DFT results

HSE06 with spin-orbit coupling where it matters, averaged at 300 K, over all directions predicts that NaLiCa4Sb2O2 in I4/mmm (carriers: both) has an avg. m_h* at the HSE06 level of 0.19 m_e.
HSE06 with spin-orbit coupling where it matters, averaged at 300 K, over all directions predicts that Ag2Nb3S5F in P63cm (carriers: both) has an avg. m_h* at the HSE06 level of 0.64 m_e.
HSE06 with spin-orbit coupling where it matters, averaged at 300 K predicts that CdIn2GeN4 in I-42m (carriers: holes) has an avg. m_h* at the HSE06 level of 0.82 m_e.
HSE06 with spin-orbit coupling where it matters, averaged at 300 K predicts that Tl2O in R-3m has an avg. m_h* at the HSE06 level of 0.28 m_e.
HSE06 with spin-orbit coupling where it matters, averaged at 300 K, over all directions predicts that ZrNH in P-62m has an avg. m_h* at the HSE06 level of 0.57 m_e.
HSE06 with spin-orbit coupling where it matters, averaged at 300 K, over all directions gives Cd3Te2S in Cc an avg. m_h* at the HSE06 level of 0.55 m_e.
HSE06 with spin-orbit coupling where it matters, averaged at 300 K, over all directions predicts that MgIn2P4 in I-42d has an avg. m_h* at the HSE06 level of 1.12 m_e.
HSE06 with spin-orbit coupling where it matters, averaged at 300 K, over all directions gives BaSnO2 in P21/c an avg. m_h* at the HSE06 level of 0.84 m_e.
HSE06 with spin-orbit coupling where it matters, averaged at 300 K, over all directions gives LiTaO2 in R3m an avg. m_h* at the HSE06 level of 0.68 m_e.
HSE06 with spin-orbit coupling where it matters, averaged at 300 K, over all directions gives Tl3VO4 in I-43m an avg. m_h* at the HSE06 level of 1.88 m_e.
HSE06 with spin-orbit coupling where it matters, averaged at 300 K, over all directions gives AgMg2AlSe4 in I-42m an avg. m_h* at the HSE06 level of 2.05 m_e.
HSE06 with spin-orbit coupling where it matters, averaged at 300 K predicts that Ba2ZnP2 in Ibam (carriers: both) has an avg. m_h* at the HSE06 level of 0.55 m_e.